r²SCAN + one-dimensional multiphonon theory with HSE06 coupling run on monoclinic HfO2 (space group P21/c), As on O's site, on the O site with 3 Hf neighbours at a mean 2.08 Å, net spin 0 μB at charge +5 and 1 μB at charge +4, in a metastable form at charge +4 (remark: it has rearranged away from the named sites; one charge is never the lowest (negative U); other routes probably dominate; depends on where the coupling is taken; such values missed their lab check badly, and real capture can be far faster) finished: direct multiphonon-emission cross section for conduction-band electron capture at 300 K, q = +5 = 7.3e-21 cm²
r²SCAN + one-dimensional multiphonon theory with HSE06 coupling run on quartz (silica) (space group #154), carbon in an interstitial position, total spin moment of 0 μB in the 0 charge state and 1 μB in the -1 charge state (remark: one vibration describes it poorly; other routes probably dominate; such values missed their lab check badly, and real capture can be far faster) finished: hole capture cross section by direct multiphonon emission at 300 K for the defect in charge state -1 = 1.4e-23 cm²
HISS + one-dimensional multiphonon theory with HSE06 coupling run on diamond cubic Si (space group Fd-3m), B on Si's site next to In on Si's site, net spin 0 μB at charge 0 and 1 μB at charge -1 (remark: the spin is unsure; from an extrapolated curve; near or past the s-wave limit, so it only shows fast capture; such values missed their lab check badly, and real capture can be far faster) finished: hole capture cross section by direct multiphonon emission at 300 K for the defect in charge state -1 = 1.1e-13 cm²
DD-r²SCAN + one-dimensional multiphonon theory with HSE06 coupling run on 4H-SiC (space group P63mc), interstitial Rh, net spin 1 μB at charge +2 and 2 μB at charge +1 (remark: the spin is unsure; the carrier changes its orbital on the way; from an extrapolated curve; such values missed their lab check badly, and real capture can be far faster) finished: hole capture cross section by direct multiphonon emission at 300 K for the defect in charge state +1 = 4.9e-20 cm²
r²SCAN + one-dimensional multiphonon theory with HSE06 coupling run on monoclinic IGZO (space group #10), indium-site tungsten, cation-ordered structure, In site coordinated by 6 O, average distance 2.19 Å, total magnetic moment 1 μB for q = +2 and 2 μB for q = +1 (remark: one charge would lose its carrier to a band; from an extrapolated curve; other routes probably dominate; such values missed their lab check badly, and real capture can be far faster) finished: direct multiphonon-emission cross section for conduction-band electron capture at 300 K, q = +2 = 7.5e-18 cm²
r²SCAN + one-dimensional multiphonon theory with HSE06 coupling run on β-silicon nitride (space group #176), silicon-site carbon paired with hydrogen in an interstitial position, total spin moment of 0 μB in the -1 charge state and 1 μB in the -2 charge state (remark: it has rearranged away from the named sites; one charge is never the lowest (negative U); one vibration describes it poorly; from an extrapolated curve; such values missed their lab check badly, and real capture can be far faster) finished: direct multiphonon-emission cross section for conduction-band electron capture at 300 K, q = -1 = 1.3e-22 cm²
HISS + one-dimensional multiphonon theory with HSE06 coupling run on alpha-alumina (space group #167), aluminum-site cadmium, total spin moment of 2 μB in the +1 charge state and 1 μB in the 0 charge state (remark: such values missed their lab check badly, and real capture can be far faster) finished: hole capture cross section by direct multiphonon emission at 300 K for the defect in charge state 0 = 6.1e-15 cm²
HISS + one-dimensional multiphonon theory with HSE06 coupling run on zinc-blende SiGe, boron in an interstitial position, ordered alloy, total magnetic moment 0 μB for q = +1 and 1 μB for q = 0, metastable configuration for q = +1 (remark: one charge is never the lowest (negative U); from an extrapolated curve; such values missed their lab check badly, and real capture can be far faster) finished: hole capture cross section by direct multiphonon emission at 300 K for the defect in charge state 0 = 5.8e-19 cm²
HSE06 + one-dimensional multiphonon theory run on hexagonal gallium nitride, gallium-site copper, total spin moment of 3 μB in the +1 charge state and 2 μB in the 0 charge state (remark: near or past the s-wave limit, so it only shows fast capture; such values missed their lab check badly, and real capture can be far faster) finished: hole capture cross section by direct multiphonon emission at 300 K for the defect in charge state 0 = 1e-14 cm², hole capture cross section by direct multiphonon emission at 150 K for the defect in charge state 0 = 1.6e-14 cm², hole capture cross section by direct multiphonon emission at 450 K for the defect in charge state 0 = 7.5e-15 cm², C_p (300 K, direct multiphonon capture, defect charge q = 0 before capture) = 1e-07 cm³/s, apparent activation energy E_σ for hole capture at charge 0, from the cross-section near 300 K = -0.02 eV
HISS + one-dimensional multiphonon theory with HSE06 coupling run on diamond-cubic germanium, monovacancy, total spin moment of 1 μB in the -3 charge state and 0 μB in the -4 charge state (remark: depends on where the coupling is taken; such values missed their lab check badly, and real capture can be far faster) finished: direct multiphonon-emission cross section for conduction-band electron capture at 300 K, q = -3 = 8.9e-18 cm²
HSE06 + one-dimensional multiphonon theory run on monoclinic HZO (space group #7), hafnium-site platinum, total spin moment of 0 μB in the -2 charge state and 1 μB in the -3 charge state, with a metastable structure in the -3 charge state (remark: one charge is never the lowest (negative U); such values missed their lab check badly, and real capture can be far faster) finished: direct multiphonon-emission cross section for conduction-band electron capture at 300 K, q = -2 = 3.3e-19 cm², direct multiphonon-emission cross section for conduction-band electron capture at 150 K, q = -2 = 2.2e-20 cm², direct multiphonon-emission cross section for conduction-band electron capture at 450 K, q = -2 = 1.3e-18 cm², electron capture coefficient C_n at 300 K by direct multiphonon capture, initial charge state -2 = 2.9e-12 cm³/s, activation energy of the electron capture cross-section near 300 K, charge state -2 = 0.09 eV
HISS + one-dimensional multiphonon theory with HSE06 coupling run on monoclinic gallium oxide, oxygen vacancy defect paired with an oxygen vacancy defect, 3-fold Ga-coordinated O site (mean distance 1.91 Å) and 3-fold Ga-coordinated O site (mean distance 1.87 Å), total magnetic moment 1 μB for q = +3 and 0 μB for q = +2, metastable configuration for q = +3 (remark: one charge is never the lowest (negative U); the pair isn't bound at some charges; other routes probably dominate; such values missed their lab check badly, and real capture can be far faster) finished: direct multiphonon-emission cross section for conduction-band electron capture at 300 K, q = +3 = 6.3e-21 cm²